crystal & space group & case & method & remark & result \\
\hline
C6H4Br2O2Se & Pc & - & DFT-LDA & doubtful & m$_{e}$* 0.89 m_0 \\
BaSrPb4O6 & Amm2 & on the lattice of BaSrSn4O6 & DFT (PBEsol) & - & harmonic mean of the directional hole effective masses 0.503 m_0 \\
ordered Ge$_{1.5}$Si$_{1.5}$C$_{2}$ & R3m & - & GFN1-xTB (tight binding) & doubtful: it relaxed to a cell whose proportions differ from the given one's by over 8% & average DOS within approximately ±0.2 eV of the Fermi level 0.298 states/eV per atom \\
Gd$_{4}$BiSbS$_{4}$ & P4/mmm & - & DFT (PBEsol) & - & average volume per atom 26.4 Å³ per atom \\
barium titanium indium oxide BaTi$_{2}$InO$_{6}$ & Cm & - & DFT (r2SCAN) & - & ρ 4.663 g/cm^3; ⟨d$_{NN}$⟩ 1.960 Å; unit-cell parameter a 9.381 Å; b 5.700 Å; cell parameter along the c axis 6.660 Å; lattice parameter β (conventional cell) 117.4 degrees \\
Nb$_{11}$Mo intermetallic & Immm & - & PET-MAD-S 1.6 (machine-learned potential) & - & bulk modulus B$_{0}$ 112 GPa \\
calcium copper antimonide CaCu$_{4}$Sb$_{2}$ & P4$_{2}$/mnm & - & rev-vdW-DF2 & - & average DOS within approximately ±0.4 eV of the Fermi level 0.280 states/eV per atom \\
Sc$_{3}$Sb$_{2}$Te & C2/m & Immm ordering & optB88-vdW & - & average DOS within approximately ±0.4 eV of the Fermi level 0.485 states/eV per atom \\